DFT results

formula, symmetry, system, functional, E_form [eV]
CuIrSc₂, "P4/mmm, no. 123", "neutral V_Cu center, 32-atom supercell, referenced to the pure elements", PET-OMat-S (machine-learned potential), 0.73